DFT results

BaMg2Zn2Si3 (No. 115), Hf_Ba, 1 out of 4 | DFT (PBE) | density of states N(E) averaged over approximately EF ± 0.4 eV 0.250 states/eV per atom
Sr2HfRuO6 (No. 12), N_O (5-fold site), x_N = 8.33% | DFT (r2SCAN) | lattice parameter along the a axis 9.834 Å | b-axis lattice constant 5.653 Å | lattice parameter c 5.695 Å | average distance from the dopant site to its 2 nearest neighbors 1.982 Å | lattice volume change on a per-atom basis 0.521 %